| Compound | Symmetry | System | Theory | Remark | Result |
|---|---|---|---|---|---|
| Ga-Zn-O in the amorphous phase (Ga:Zn at. ratio 1:1) | - | H atom (neighbours Zn at 1.60 Å (which has 3 O), Zn at 1.67 Å (3 O); nearest O at 2.65 and 2.68 Å) at interstitial H (charge -1; as H on metal; nearest metals Zn at 1.6 Å, Zn at 1.7 Å, Ga at 2.8 Å, Ga at 3.3 Å and Zn at 3.4 Å) | r²SCAN | such values missed their lab check, which had only other elements; a learned potential made the glass; usually not the lowest form at this charge; includes a lasting rearrangement of the glass | NQCC C_Q for ²H 0.060 MHz; EFG asymmetry parameter η 0.61 |
| a bilayer of GaSe-type GaInSe2 (Se-Ga-In-Se from the bottom) on ZrSe2 with its upper layer shifted 7/12 of the cell's long diagonal from AbC CbbC stacking | - | sites lettered from the bottom, anions in capitals, strained to a common lattice, AbC AccA is at 1/3 | r2SCAN+rVV10 | not checked against measurements | energy relative to AbC AccA stacking 18.97 meV per unit cell; distance from the top atomic plane of the lower layer to the bottom atomic plane of the upper layer 3.286 Å; electrostatic potential jump from the vacuum below to the vacuum above -288.2 mV |
| a single Ga adatom on monolayer 1T-HfS2 | - | - | r2SCAN+rVV10 | this method missed its lab check on barriers; may depend on the cell and k-mesh | surface migration energy by the hopping mechanism, easiest direction 0.125 eV |
| a-SiO₂ with OH:Si = 1:6 (Si₃₆O₇₅H₆ cell) | - | reaction Si-O + CH3OH → Si-OCH3 + H-O of one molecule with one Si-O bond, on average for 3 bonds taken as representative | r2SCAN on r2SCAN+rVV10 geometries | barely checked against measurements; the glass is a bond-switching model; probably about 0.2 eV too low, to judge by coupled cluster on molecules; at some sites it includes a lasting rearrangement of the glass; at some sites a higher saddle may lie on the way | reaction barrier measured from the free molecule and the empty glass 1.92 eV |
| gaseous AlH3(NCMe) | - | name: (acetonitrile)trihydridoaluminium | binary-encounter-Bethe (BEB) theory on G0W0 levels//ωB97X-D3(BJ) | not checked against measurements | electron-impact TICS at 10 eV 0.0191 Å²; electron-impact TICS at 12 eV 0.856 Å²; electron-impact TICS at 15 eV 2.29 Å²; electron-impact TICS at 20 eV 4.79 Å²; electron-impact TICS at 30 eV 8.21 Å²; electron-impact TICS at 50 eV 10.6 Å² |
| gas-phase addition RuO4 + SiCl(CH3)3 → RuO3(Si(CH3)3(O))Cl | - | - | ωB97X-D3(BJ) | - | q_Hirshfeld(Ru) in the first reactant 1.07 e; internuclear distance of the reacting Si–Cl bond in the second reactant 2.08 Å; MBO of the reacting Si–Cl bond in reactant 2 1.09; Hirshfeld charge on Si in the second reactant 0.39 e |
| hydrogen-free diamond(100) (2×1) symmetric-dimer surface | - | C atom (in C2H5S; bonded to 3 H and C) of reacted EtSH (split into C2H5S (on C) and H (on C)), coverage = 0.99/nm2 | r2SCAN on r2SCAN+rVV10 geometries | other products may be lower | net Bader charge of the carbon atom in the ground state 0.08 e; Bader atomic charge q(C) in the core-hole final state, hole charge counted -1.09 e; number of electrons gained by the adsorbate on core-hole formation from Bader analysis, which overestimates the charge transfer 0.23 |
| wurtzite gallium(III) nitride | - | Ca_Ga–Liᵢ, charge +1, spin 1/2, about Cs symmetry, nucleus: Li with 3 N at 1.95 to 2.01 Å, 5 Ga at 2.34 to 2.47 Å and 1 Ca at 2.47 Å, part of the defect, 4.57 Å from the atom with the most spin | HSE | - | smallest-magnitude principal value of the ⁷Li hyperfine tensor 0.14 MHz; A(⁷Li) principal value (middle in magnitude) -0.86 MHz; largest-magnitude principal value of the ⁷Li hyperfine tensor -0.88 MHz |
| rhombohedral perovskite lanthanum aluminum oxide | - | Ta_Al center | DD-RSH-CAM | - | nearest-neighbour Ta–O distance, charge state +2 1.95 Å; Ta off-site displacement, q = +2 0.00 Å; nearest-neighbour Ta–O distance, charge state +1 1.99 Å; Ta off-site displacement, q = +1 0.00 Å; nearest-neighbour Ta–O distance, charge state 0 2.02 Å; Ta off-site displacement, q = 0 0.00 Å |
| single W atom adsorbed at the B step edge (triangular microfacet) of Ru(0001) | - | - | r2SCAN+rVV10 | the adatom is metastable, as it's lower once it enters or rearranges the surface; the program warned about an electronic state; the slab's magnetism may be an artefact | adsorption energy difference between the foot of the step and the terrace (step minus terrace, negative if the step is favored) -0.783 eV |
| one CO molecule on free-standing monolayer 1H-MoS₂, vacancy of one Mo plus all six S neighbours | - | - | RPBE-D3(0) on r2SCAN+rVV10 geometries | r2SCAN+rVV10 missed its lab check on the few such cases measured; the molecule can also react with the sheet | ΔE_ads in the physisorption well (negative when bound) -0.169 eV |
| α-quartz silicon dioxide | P3₂21 | F_O–Sn_Si, total magnetization (μB): 1 for q = 0, 0 for q = -1, metastable minimum for q = 0 | r²SCAN | it has rearranged away from the named sites; such values missed their lab check | ΔE_rel at q = 0, initial geometry q = -1 1.32 eV; ΔE_rel at q = -1, initial geometry q = 0 1.50 eV |
| Si₂Cl₆(ad) → SiCl₂SiCl₃(ad) + Cl(ad) on Co/Si-terminated CoSi(100) precovered with CH₂CHCH₂ at 2.6 × 10¹⁴ cm⁻² | - | surface cell area 1.17 nm² | harmonic transition-state theory on optB88-vdW//rev-vdW-DF2 | the same calculation in rev-vdW-DF2 missed its lab check on clean surfaces' barriers; it may split as it lands; may be too fast, as any rise to the separated fragments isn't counted | log10 kf(200 °C) in s⁻¹ 10.8; log10 kf(300 °C) in s⁻¹ 11.1; log10 kf(400 °C) in s⁻¹ 11.4 |
| Si on Ga's site with added H near the interface of Si3N4 on the polar faces of GaN | - | interface 1 (Si₃N₄ on Ga-polar GaN(0001)), 0.8 Å into the GaN | HSE | one site in one model; its depth differs with its charge; not checked against measurements | E_bind(H) referenced to H interstitial 4.9 Å deep in GaN, EF at valence-band maximum of GaN, positive for binding 1.05 eV; E_bind(H) w.r.t. H_i 4.9 Å into GaN, positive if bound, EF = E_midgap of GaN 1.05 eV |
| one Ne atom on free-standing graphene with a divacancy whose 4 rim atoms each carry one H | - | - | transition-state theory on r2SCAN+rVV10 | not checked against measurements; rough, by a factor of ten or more; no tunnelling | log10 of the through-sheet barrier-crossing rate (s⁻¹ per pore, from the gas phase at 1 bar, 25 °C) -49.4; log10 of the pre-exponential factor in s⁻¹ for permeation per pore from the gas at 1 bar and 25 °C 5.5; log10 of the through-sheet barrier-crossing rate (s⁻¹ per pore, from the gas phase at 1 bar, 400 °C) -18.5; log10 of the pre-exponential factor in s⁻¹ for permeation per pore from the gas at 1 bar and 400 °C 5.8 |
| atomic P on the Si/Ti-terminated Ti5Si3(0001) surface | - | 2.1 P atoms/nm², most stable site | r2SCAN+rVV10 on rescaled rev-vdW-DF2 geometries | the same calculation in rev-vdW-DF2 missed its lab check on pure metals; the slab may have a lower magnetic state | ΔE_P = E(P*) + (3/2) E(H₂, gas) − E(*) − E(PH₃, gas) -2.04 eV |
| bare TiN(100) surface | - | ordered monolayer of the sulfonic acid C6H6O3S (R-SO3H → RSO3* + ½ H2, R = phenyl), molecular coverage 4.48 nm⁻², 2 per periodic cell | rev-vdW-DF2 | this kind of calculation missed its lab check | monolayer height, measured from the uncoated surface's highest atom to the molecules' highest atom with H omitted 6.6 Å |
| monoclinic zirconium oxide | P2₁/c | Nb_Zr–Hᵢ, charge -1, spin 1/2, about C1 symmetry, nucleus: Nb with 1 H at 1.77 Å and 7 O at 2.08 to 2.34 Å, part of the defect and with the most spin | PBEsol on HSE06 geometries | transition-metal guests' couplings missed their lab check; the orbital term is left out, and may be large | axial part (A∥ − A_iso)/2 of the niobium-93 hyperfine tensor -85.0 MHz |
| the gas-phase dissociation SeMePh⁺ → SeMe + Ph⁺ | - | - | ωB97M-V//ωB97X-D3(BJ) | not checked against measurements | dissociation energy D_0 3.49 eV |
| lone Fe ad-atom on Ni(100) | - | - | transition-state theory on RPBE | the same calculation in r2SCAN+rVV10 missed its lab check on barriers; the prefactor is assumed, and may be tenfold off | site-exchange rate per path with a top-layer atom, 25 °C 3.9e-06 s⁻¹; site-exchange rate per path with a top-layer atom, 100 °C 0.016 s⁻¹; site-exchange rate per path with a top-layer atom, 250 °C 210 s⁻¹; site-exchange rate per path with a top-layer atom, 400 °C 40000 s⁻¹ |
| α-aluminium oxide | R-3c | Cl_O–Ga_Al, charge 0, spin 1/2, about C1 symmetry, nucleus: O with 3 Al at 1.81 to 1.93 Å and 1 Ga at 1.90 Å, 1.9 Å from the atom with the most spin | r2SCAN on HSE06 geometries | this charge is never the stable one; in a test radical the isotropic part was over 25% off the all-electron value | a_iso(¹⁷O) -155 MHz; electron–nuclear dipolar coupling constant T for ¹⁷O (A∥ = A_iso + 2T) -19.4 MHz |
| O at the Σ5 (210)[001] symmetric tilt grain boundary in fcc Al | - | 1.12 solute atoms per nm² | GGA-PBEsol | the same calculation in r2SCAN missed its lab check | minimum segregation energy over all sites, relative to the most stable bulk Al site (negative if bound) -0.12 eV |
| P6_3mc GaN with a substitutional Zr_Ga concentration of 6.1×10²⁰ cm⁻³ (1.39% of Ga sites) | - | periodically doped with neutral impurities, r2SCAN cell parameters from before doping, excluding SOC | TASK on r2SCAN geometries | not checked against measurements | EF − EC (rigid-band approximation, undoped host at the same electron concentration) 0.943 eV; N(EF) of the undoped host with rigid bands filled to the same electron concentration 1.3e+21 per eV per cm³ |
| layered hexagonal (held flat) ZnO with Al on 12.5% of the cation sites and compensating vacancies on 6.25% of the cation sites | - | stress-free, one quasi-random Zn39Al6O48 cell | HSE06 on r2SCAN+rVV10 geometries | this method missed its lab check | calculated bandgap energy (counting any defect levels) 2.93 eV |